## TaGe2 (space group P3212, #153), substitutional Sb on the Ge site (SbGe), 1 in 18
HSE06 results
average DOS within approximately ±0.4 eV of the Fermi level: 0.260 states/eV per atom

## Ca2LaCu4Si4 (space group Immm, #71)
LDA results
average DOS within approximately ±0.4 eV of the Fermi level: 0.449 states/eV per atom

## Ir3Ni5Si8 (space group Cm, #8), substitutional Pt on the Ir site (PtIr) (6-fold site), 1 in 6
r2SCAN+SOC results
average DOS within approximately ±0.4 eV of the Fermi level: 0.230 states/eV per atom

## Sc3Pd4Ag (space group R-3m, #166), substitutional Mg on the Sc site (MgSc) (8-fold site), 1 in 12
MS1 results
average DOS within approximately ±0.4 eV of the Fermi level: 0.550 states/eV per atom

## HfZrCo2Ni2In2 (space group P-4m2, #115)
HSE12s results
average DOS within approximately ±0.4 eV of the Fermi level: 0.258 states/eV per atom
spin polarisation in the vicinity of the Fermi level: -29.19 %
largest on-site spin moment: 1.979 Bohr magnetons

## TiB2 (space group P-3m1, #164), substitutional Mn on the Ti site (MnTi), 1 in 18
LDA results
average DOS within approximately ±0.4 eV of the Fermi level: 0.177 states/eV per atom
spin polarisation in the vicinity of the Fermi level: 19.41 %
net spin magnetic moment per cell: 2.929 Bohr magnetons
largest on-site spin moment: 2.709 Bohr magnetons

## Ca2HfIr3 (space group P63/mmc, #194), neutral Hf-on-Ir antisite (HfIr), 36-atom cell
PBEsol results
average DOS within approximately ±0.4 eV of the Fermi level: 0.641 states/eV per atom

## TaMoN (space group P4/nmm, #129), substitutional Cl on the N site (ClN), 1 in 8
r2SCAN+D3(BJ)+SOC results
average DOS within approximately ±0.4 eV of the Fermi level: 0.308 states/eV per atom

## La5Ge2Te (space group Fmmm), Bi substituting for Ge (site 2 of 2), 1 in 8
LDA results
average DOS within approximately ±0.4 eV of the Fermi level: 1.120 states/eV per atom

## Ca3ZnAl3Sn2 (space group P31m, #157), substitutional In on the Sn site (InSn), 1 in 12
r2SCAN+D3(BJ)-ATM results
average DOS within approximately ±0.4 eV of the Fermi level: 0.319 states/eV per atom

## YSc2Al (space group P4/mmm, #123)
HISS results
average DOS within approximately ±0.4 eV of the Fermi level: 0.994 states/eV per atom

## D022 VAl3 (space group I4/mmm, #139), substitutional Pd on the Al site (Pd_Al) (site 1 of 2), 1 in 27
PBEsol results
average DOS within approximately ±0.4 eV of the Fermi level: 0.457 states/eV per atom

## In5AlN3As3 (space group Cm, #8), substitutional Si on the As site (SiAs) (site 2 of 3), 1 in 9
HSE06 results
average DOS within approximately ±0.4 eV of the Fermi level: 0.067 states/eV per atom

## Ti8Al2C3N3 (space group P3m1, #156), substitutional O on the N site (ON) (site 2 of 3), 16.7% O
r2SCAN results
average DOS within approximately ±0.4 eV of the Fermi level: 0.388 states/eV per atom

## TcPtO4 (space group P21/c)
PBEsol results
average DOS within approximately ±0.4 eV of the Fermi level: 0.532 states/eV per atom

## GaAl4Se7 (space group Pmn21)
HISS results
remark: doubtful: the average over energy may be far from the value at the Fermi level itself, and can even change the other way
average DOS within approximately ±0.4 eV of the Fermi level: 0.227 states/eV per atom

## HfZrNb2S8 (space group C2/m, #12)
HSE12s results
average DOS within approximately ±0.4 eV of the Fermi level: 0.299 states/eV per atom

## Pt5Se6Te4 (space group P-3m1, #164), substitutional P on the Te site (PTe) (site 2 of 2), 1 in 12
r2SCAN+rVV10 results
average DOS within approximately ±0.4 eV of the Fermi level: 0.310 states/eV per atom

## Fe3Co3Ni2 (space group R-3m, #166), substitutional Pt on the Ni site (PtNi), 25% Pt
r2SCAN results
average DOS within approximately ±0.4 eV of the Fermi level: 0.895 states/eV per atom
spin polarisation in the vicinity of the Fermi level: -70.19 %
net spin magnetic moment per cell: 30.99 Bohr magnetons
largest on-site spin moment: 3.020 Bohr magnetons

## La3In5 (space group Cmcm, #63), substitutional Sn on the In site (SnIn) (site 3 of 3), 1 in 20
HSE06 results
average DOS within approximately ±0.4 eV of the Fermi level: 0.547 states/eV per atom

## La6RhZn2 (space group P-62m, #189), neutral Rh interstitial (Rh_i), 27-atom cell
HSE06 results
average DOS within approximately ±0.4 eV of the Fermi level: 0.928 states/eV per atom

## Sc3InO (space group Pm-3m, #221), neutral O vacancy (VO), 35-atom cell
OFR2 results
average DOS within approximately ±0.4 eV of the Fermi level: 0.779 states/eV per atom

## Sc4IrNi2 (space group R-3m, #166), neutral H in an interstitial position (H_i), 28-atom cell
HSEsol results
average DOS within approximately ±0.4 eV of the Fermi level: 0.394 states/eV per atom

## AuCu2In (space group I-4m2, #119), neutral In-on-Au antisite (InAu), 36-atom cell
HSE06 results
average DOS within approximately ±0.4 eV of the Fermi level: 0.205 states/eV per atom